| Formula | Symmetry | experiment | Theory | Remark | Result |
|---|---|---|---|---|---|
| YSi₂ (001) (I4₁/amd)/CaMg₂Sb₂ (0001) (P3̄m1), fit 2 | - | - | r2SCAN+rVV10 with HSE06 band edges | this method failed a lab check: a barrier's change between two metals on one substrate | electron barrier 1.08 eV; hole barrier 0.0963 eV |
| Ta on Ge(001) | - | Ta on Ge: Schottky barrier for electrons 0.552 eV (n-type, sputtered, no nitrogen) | r2SCAN with HSE06 band edges | - | electron barrier 0.537 eV; hole barrier 0.116 eV |
| tetragonal Os₂PrSi₂ (001) | No. 139 | - | r2SCAN meta-GGA | - | surface energy 1.54 J/m² |
| Rh (111) (Fm3̄m)/SrMg₂N₂ (0001) (P3̄m1) | - | - | r2SCAN+rVV10 with HSE06 band edges | this method failed a lab check: a barrier's change between two metals on one substrate | electron barrier 2.07 eV; hole barrier 0.877 eV |
| junction between β-Al₀.₇₅Ga₁.₂₅O₃ and β-AlIn₀.₂₅Ga₀.₇₅O₃ on a (010) β-Ga₂O₃ substrate | - | - | a dielectric-dependent hybrid + spin-orbit coupling | this method failed a lab check: barrier for holes | hole barrier from the first layer into the second 0.0932 eV |
| Ru (101̄0) (P6₃/mmc) on top of BaNbO₃ (100) (Pm3̄m) | - | - | r2SCAN+rVV10 | - | work of separation 3.03 J/m²; shortest distance across 2.13 Å; contact potential 2.31 eV |
| MnTe (0001) (P6₃/mmc) on top of ZnTe (111)A (F4̄3m), fit 2 | - | - | r2SCAN+rVV10 | - | work of separation 1.11 J/m²; shortest distance across 2.58 Å; interface dipole 0.626 eV |
| SrSn₂As₂ (0001) (R3̄m) on top of Ti₃InN (100) (Pm3̄m) | - | - | r2SCAN+rVV10 | - | work of separation 1.09 J/m²; shortest distance across 2.72 Å; contact potential 0.0955 eV |
| monolayer SnSe on Al(111) | - | - | r2SCAN+rVV10 | - | unrelaxed work of separation 0.608 J/m²; spacing 2.95 Å; work function of the contact 4.12 eV; change of vacuum level on adding the sheet -0.0724 eV |
| P63/mmc WS2(0001) on P-43m Cu3VS4(110) | - | - | r2SCAN+rVV10 | - | work of separation 0.455 J/m²; shortest distance across 2.19 Å; interface dipole -0.453 eV |
| Al (111) (Fm3̄m) on top of CaCd₂P₂ (0001) (P3̄m1) | - | - | r2SCAN+rVV10 | - | shortest distance across 2.46 Å; interface dipole 0.113 eV |
| Y₂C₃ (100) (I4̄3d) on top of ZnGa₂O₄ (100) (Fd3̄m) | - | - | r2SCAN+rVV10 | - | shortest distance across 1.96 Å |
| Pt₂B (101̄0) (P6₃/mmc)/AgInS₂ (103) (I4̄2d) | - | - | r2SCAN+rVV10 with HSE06 band edges | this method failed a lab check: a barrier's change between two metals on one substrate | electron barrier 0.434 eV; hole barrier 1.02 eV |
| ThTe (111) (Pm3̄m) on top of ZrO₂ (110) (P2₁/c) | - | - | r2SCAN+rVV10 | - | shortest distance across 2.21 Å; interface dipole 0.529 eV |
| Im-3m Li(110) on Pm-3m ScAl3(110), fit 4 | - | - | r2SCAN+rVV10 | - | work of separation 1.68 J/m²; shortest distance across 2.64 Å; contact potential -0.888 eV |
| Pm-3m TiIr3(110) on Pnma GeSe(001) | - | - | r2SCAN+rVV10 | - | shortest distance across 2.38 Å; interface dipole 0.370 eV |